DFT results

Within HSE06, Ga2BaP2O7 (R32) (remark: doubtful: the cell's symmetry or starting geometry may have kept it from a lower structure) is found to have an effective mass of electrons of 1.66 m0. Within PBEsol, GaAlTeSSe (Pc) ([100]–[010] shear strain: +3.38%) is found to have an effective mass of electrons of 0.79 m0. HfO2 (Pca21) was studied in HSE06, where its effective mass of electrons equals 1.80 m0. Hf2PbSrO6 (P4/mmm) was studied in PBEsol (remark: doubtful), where its effective mass of electrons equals 0.46 m0. GeIBr2 (C2/m) (at 3 gigapascals) was studied in GLLB-SC, where its effective mass of electrons equals 0.72 m0. Within PBEsol, Ga2BP2As (I-4m2) is found to have an effective mass of electrons of 0.30 m0. Within r2SCAN, AlIn5As6 (Pm) is found to have an effective mass of electrons of 0.03 m0. Within PBEsol, CaNb2S6 (C2/m) is found to have an effective mass of electrons of 0.93 m0. beta-Ge3N4 (P63/m) ([1-100]–[11-20] shear strain: +2.4%) was studied in PBEsol, where its effective mass of electrons equals 0.24 m0. Within r2SCAN, TaLa3Se7 (Cmcm) is found to have an effective mass of electrons of 0.41 m0. Within PBEsol, Al2In3P3As2 (Cm) is found to have an effective mass of electrons of 0.08 m0. Cs2SnClBr5 (I4mm) was studied in PBEsol, where its effective mass of electrons equals 0.37 m0. Within r2SCAN+rVV10, CO2 (Pa-3) (+3% uniaxial strain along [110], other dimensions held) is found to have an effective mass of electrons of 0.71 m0. Within r2SCAN+D3(BJ), C14H8Hg2I4S6 (P-1) is found to have an effective mass of electrons of 2.22 m0. Within LDA (VWN), B3P2As (P3m1) is found to have an effective mass of electrons of 0.31 m0. Within rVV10, C4H5N3O2 (P1) (remark: doubtful) is found to have an effective mass of electrons of 2.54 m0. Within SCAN, TeAsI (C2/m) is found to have an effective mass of electrons of 0.24 m0. Within LDA, Cd5MgTe6 (C222) is found to have an effective mass of electrons of 0.07 m0. InCrO4 (P-3m1) was studied in HSE06, where its effective mass of electrons equals 2.90 m0. Within r2SCAN+rVV10, Pb2SSe (P4mm) is found to have an effective mass of electrons of 0.19 m0. Al4ZnAs4S (R3m) ((0001) biaxial strain, ε = -3.6%) was studied in HSE06, where its effective mass of electrons equals 0.32 m0. C7H8O2Te (P-1) (at 2 gigapascals) was studied in r2SCAN+D3(BJ)-ATM (remark: doubtful: the cell isn't fully relaxed), where its effective mass of electrons equals 1.77 m0. Within r2SCAN, Zn2Hg3S5 (Cm) is found to have an effective mass of electrons of 0.09 m0. C14H16N2Te6 (P-1) (at 4 GPa) was studied in HSE06+D3(BJ), where its effective mass of electrons equals 1.50 m0. Within r2SCAN, MnZnBaO4 (Fmm2) (remark: doubtful) is found to have an effective mass of electrons of 0.45 m0. Within PBEsol+D3(BJ), Al2K2S3Te (C2) (same cell size and shape as Ag2Al2S3Te) is found to have an effective mass of electrons of 0.54 m0. C6H8N2O2S (P21/c) was studied in HSE06+D3(BJ) (remark: doubtful), where its effective mass of electrons equals 1.80 m0. Within PBEsol, BiBa5AsO2 (Cm) is found to have an effective mass of electrons of 0.72 m0. Hf4O4TeS3 (I4mm) was studied in LDA, where its effective mass of electrons equals 0.37 m0. demicheleite-(Br) (BiSBr) (Pnma) ((010) biaxial strain, ε = +3.6%) was studied in GLLB-SC, where its effective mass of electrons equals 0.48 m0. 2H-WTe2 (at 2 gigapascals) was studied in r2SCAN+rVV10, where its effective mass of electrons equals 0.40 m0. Within r2SCAN, HgCd3S4 (Amm2) ((010) biaxial strain, ε = +0.75%) is found to have an effective mass of electrons of 0.13 m0.